Simulation summary

Q: What does r2SCAN give for CdLa2As4 (P-4m2, tetragonal)?
A: The atomic volume is 25.4 Å³/atom.

Q: What does SOGGA give for Mo_{Nb} in PtRu2Nb (P4/mmm, tetragonal) (substituted fraction x = 1/8) (remark: doubtful: it includes the strain energy of another functional's geometry)?
A: The substitution energy E_sub is 0.87 eV.

Task: estimate the PET-OMAD-S (machine-learned potential) result for ordered SnCd3Te0.5S0.5Se3 (Amm2, orthorhombic).
Answer: atomic volume 23.4 Å³/atom

Q: What does r2SCAN give for V_{Pt} (q = 0) in Au3PtSc4 (Pmmm, orthorhombic) (32-atom simulation cell, with respect to the elemental phases)?
A: The formation enthalpy is 2.61 eV.

Task: estimate the HISS result for the (010) surface of Ba2ThAg2Se5 (C2/m) (8.7 Å film).
Answer: calculated bandgap 2.57 eV

Q: What does r2SCAN give for H_{O} (5-fold site) in high-temperature hexagonal barium monoaluminate (substituted fraction x = 1/24)?
A: The unit-cell edge length a is 5.245 angstrom, the lattice parameter c is 8.727 angstrom, the ⟨d_NN⟩ (dopant site, 2-fold coordination) is 1.795 angstrom and the relative change in volume per atom is -0.291 %.

Task: estimate the r2SCAN result for WV2O5N (Cmm2) (close pair).
Answer: minimum N–N separation 2.580 angstrom

Q: What does optB88-vdW give for a (100)-oriented surface of Bi2In3Ba2 (C2/m, monoclinic) (slab thickness = 17.3 Å) (remark: doubtful: it includes the strain energy of another functional's geometry)?
A: The E_surf is 0.43 J/m^2.

Q: What does MS0 give for a (001)-oriented surface of Pt4BaSi4 (I4/m, tetragonal) (slab thickness = 4.6 Å)?
A: The workfunction is 4.89 eV.

Q: What does PBEsol give for V_{Mo} (q = 0) (site 2 of 3) in CrMo3Ta2C6 (P3m1, trigonal) (48-atom host supercell)?
A: The near-Fermi-level density of states (DOS, window half-width ≈ 0.4 eV) is 0.465 states/eV per atom.

Q: What does LDA give for Se_{Te} (next to 3 Ca, 1 La and 2 Y) in Y3LaCa4Te8 (R-3m, rhombohedral) (substituted fraction x = 1/16) (remark: doubtful: it includes the strain energy of another functional's geometry)?
A: The substitution energy E_sub is -0.70 eV.

Q: What does PBEsol give for Sc8AsPS4 (Amm2)?
A: The atomic volume is 18.3 Å³/atom.

Q: What does HSE06 give for a neutral Hg vacancy in CsRbHgSn (Amm2) (32-atom cell) (remark: doubtful)?
A: The net spin magnetisation per cell is 0.000 μB.

Q: What does r2SCAN+D4 give for the (11-20) surface of BaCdOPo (P63mc) (6.7 Å film)?
A: The electron affinity (EA) is 2.67 eV.

Task: estimate the HSE06+D3 result for Sr2TeBr2 (R-3m, rhombohedral).
Answer: unit-cell edge length a 4.648 angstrom, lattice parameter c 30.21 angstrom, density ρ 4.079 g cm⁻³, average nearest-neighbour interatomic distance 3.120 angstrom and average spacing between neighboring layers 10.07 angstrom

Task: estimate the PBEsol result for VCsSe2 (C2/c, monoclinic).
Answer: atomic volume 31.7 Å³/atom

Q: What does PET-OMat-S (machine-learned potential) give for ZrRb2Sb2 (Ibam, orthorhombic)?
A: The Debye temperature (elastic) is 116.0 K.

Q: What does MS-B86bl give for a (101)-oriented surface of SnSr4P (P4/mmm, tetragonal) (slab thickness = 17.4 Å)?
A: The near-Fermi-level density of states (DOS, window half-width ≈ 0.2 eV) is 0.475 states/eV per atom.

Task: estimate the r2SCAN result for Al5As3Se3 (Pm, monoclinic).
Answer: unit-cell edge length a 3.951 angstrom, b-axis length 11.84 angstrom and lattice parameter c 5.660 angstrom

Q: What does ωB97X give for AgLaSeSO8 (P3m1, trigonal) (remark: doubtful: it includes the strain energy of another functional's geometry)?
A: The mixing enthalpy with respect to P-3m1 LaAgS2O8 and P-3m1 LaAgSe2O8 is 6.997 meV atom⁻¹.

Q: What does r2SCAN+rVV10 give for Ge_{As} in ordered In0.5Al0.5P0.75As0.25 (Fmm2, orthorhombic) (substituted fraction x = 1/4) (remark: doubtful: it includes the strain energy of another functional's geometry)?
A: The substitution energy E_sub is 1.98 eV.

Q: What does HISS give for Cd_{Al} in D03 AlCu3 (25% Cd doping) (remark: doubtful: the k-mesh, or the interpolation on it, may be too coarse)?
A: The near-Fermi-level density of states (DOS, window half-width ≈ 0.4 eV) is 0.234 states/eV per atom.

Task: estimate the PBEsol result for a (001)-oriented surface of Ti4MgO8 (F-43m, cubic) (slab thickness = 8.4 Å).
Answer: workfunction 3.34 eV

Q: What does SevenNet-l3i5+D3(BJ) (machine-learned potential) give for Ga_{Pt} (next to 6 S) in ordered SnPtS2.5Se1.5 (P3m1, trigonal) (substituted fraction x = 1/6)?
A: The substitution energy E_sub is -0.33 eV.

Q: What does r2SCAN give for a two-dimensional crystal of ReWTaS6 (Cm, monoclinic) (layer count 1)?
A: The calculated direct band gap is 1.474 eV.

Task: estimate the optB88-vdW result for V_{Ag} (q = 0) in sylvanite AgAuTe4 (24-atom simulation cell, with respect to the elemental phases) (remark: doubtful: it includes the strain energy of another functional's geometry).
Answer: formation enthalpy 0.31 eV

Q: What does HSE06 give for the (100) surface of HfCoSi2 (Cmcm) (9.3 Å film) (remark: doubtful: it includes the strain energy of another functional's geometry)?
A: The E_surf is 2.09 J/m^2.

Q: What does rev-vdW-DF2 give for Sb4As2S3Se6 (P-1, triclinic)?
A: The atomic volume is 25.1 Å³/atom.

Q: What does r2SCAN give for V_{Mg} (q = 0) (next to 4 Mg and 12 Zn) in Zn8ScMg3 (P3m1, trigonal) (36-atom host supercell)?
A: The near-Fermi-level density of states (DOS, window half-width ≈ 0.4 eV) is 0.344 states/eV per atom.

Q: What does PBEsol give for CuYS2 (P3m1, trigonal)?
A: The harmonic mean of the directional hole effective masses is 0.408 m0, the Hill shear modulus is 37.44 GPa, the VRH Young's modulus is 97.97 GPa, the elastic stiffness c11 is 149.4 GPa and the elastic stiffness c12 is 50.49 GPa.

Q: What does r2SCAN give for Zn2Au2YMg (P-3m1, trigonal)?
A: The near-Fermi-level density of states (DOS, window half-width ≈ 0.2 eV) is 0.430 states/eV per atom.

Q: What does PBEsol give for Co7Ti5 (P-3m1, trigonal)?
A: The lowest optical phonon frequency at Γ (imaginary shown as negative) is 72.16 cm⁻¹.